Within DFT (LDA), the (100) surface of ZrNiSi (space group Imm2) (t_film = 7.8 Å) is found to have a work function of 4.50 eV.